| Compound | System | Theory | Remark | Result |
|---|---|---|---|---|
| clean Pt(111) | one impact of a neutral 6.8 eV Xe atom, 45° off-normal incidence, aimed along a line 1.09 Å from one top-layer Pt atom and 1.00 Å from another, substrate temperature 0 K, depths relative to the highest substrate atom, negative above it | r²SCAN molecular dynamics | one trajectory, not a mean | total kinetic energy of the slab atoms after 1.3 fs 0.00 eV; total kinetic energy of the slab atoms after 24 fs 0.00 eV; total kinetic energy of the slab atoms after 44.4 fs 0.00 eV; total kinetic energy of the slab atoms after 64.9 fs 0.00 eV; total kinetic energy of the slab atoms after 85.7 fs 0.01 eV; total kinetic energy of the slab atoms after 107.9 fs 0.17 eV |
| clean W(100) | one impact of a neutral 25 eV He atom, normally incident, aimed 1.29 Å from one top-layer W atom and 1.64 Å from another, substrate temperature 0 K, depths relative to the highest substrate atom, negative above it | r²SCAN molecular dynamics | one trajectory, not a mean | total kinetic energy of the slab atoms after 0.4 fs 0.00 eV; total kinetic energy of the slab atoms after 2.3 fs 0.00 eV; total kinetic energy of the slab atoms after 4.1 fs 0.00 eV; total kinetic energy of the slab atoms after 6 fs 0.00 eV; total kinetic energy of the slab atoms after 8 fs 0.01 eV; total kinetic energy of the slab atoms after 10.2 fs 0.07 eV |
| Si(100)-(2×1), with one Br on each dimer atom | one impact of a neutral 35 eV Ar atom, incident along the normal, aimed at a point 0.1 Å from the highest Si atom, on a line that passes 0.77 Å from Br 2.1 Å above the top and 0.10 Å from Si at the top, slab at 0 K, depths below the host's highest atom, negative above it | r²SCAN molecular dynamics | one trajectory, not a mean | total kinetic energy of the slab atoms after 32.4 fs 17.56 eV; total kinetic energy of the slab atoms after 41 fs 19.28 eV; total kinetic energy of the slab atoms after 69.5 fs 25.65 eV; total kinetic energy of the slab atoms after 82.8 fs 21.60 eV; total kinetic energy of the slab atoms after 95.6 fs 18.31 eV; total kinetic energy of the slab atoms after 122.6 fs 16.29 eV |
| rearranged form of amorphous SiO2 with F | one impact of a neutral 25 eV Ar atom, incidence ⊥ surface, F 0.56 Å off the incident axis at depth 1.4 Å, Si 0.92 Å off it at depth 2.3 Å, slab T = 0 K, depth from the top host atom (+ below, − above) | r²SCAN molecular dynamics | the total energy wasn't well conserved; one trajectory, not a mean; a learned potential made the glass | total kinetic energy of the slab atoms after 1.2 fs 0.00 eV; total kinetic energy of the slab atoms after 7.1 fs 0.00 eV; total kinetic energy of the slab atoms after 13.1 fs 0.07 eV; total kinetic energy of the slab atoms after 19.8 fs 3.80 eV; total kinetic energy of the slab atoms after 30.8 fs 15.47 eV; total kinetic energy of the slab atoms after 48 fs 13.11 eV |
| bare monoclinic HfO2(-111) | one impact of a neutral 75 eV Ar atom, incident along the normal, aimed at a point 0.1 Å from the highest Hf atom, on a line that passes 1.69 Å from O at the top and 0.10 Å from Hf 0.9 Å below the top, slab at 0 K, depths below the host's highest atom, negative above it | r²SCAN molecular dynamics | the pseudopotentials make the closest collision's repulsion too high; one trajectory, not a mean | total kinetic energy of the slab atoms after 0.7 fs 0.00 eV; total kinetic energy of the slab atoms after 4.1 fs 0.00 eV; total kinetic energy of the slab atoms after 7.5 fs 0.00 eV; total kinetic energy of the slab atoms after 10.9 fs 0.01 eV; total kinetic energy of the slab atoms after 14.4 fs 0.19 eV; total kinetic energy of the slab atoms after 19.3 fs 10.82 eV |
| graphite(0001) | one impact of a neutral 14 eV Ar atom, incident at 60° from the normal, on a line that passes 1.62 Å from C at the top and 0.99 Å from C at the top, slab at 0 K, depths below the host's highest atom, negative above it | r²SCAN molecular dynamics | one trajectory, not a mean | total kinetic energy of the slab atoms after 1.3 fs 0.00 eV; total kinetic energy of the slab atoms after 9.2 fs 0.00 eV; total kinetic energy of the slab atoms after 17.1 fs 0.01 eV; total kinetic energy of the slab atoms after 25.1 fs 0.03 eV; total kinetic energy of the slab atoms after 33.3 fs 0.20 eV; total kinetic energy of the slab atoms after 42 fs 0.81 eV |
| clean Cu(111) | one impact of a neutral 25 eV Ar atom, normally incident, aimed 0.71 Å from one top-layer Cu atom and 1.90 Å from another, substrate temperature 0 K, depths relative to the highest substrate atom, negative above it | r²SCAN molecular dynamics | one trajectory, not a mean | total kinetic energy of the slab atoms after 161.2 fs 5.43 eV |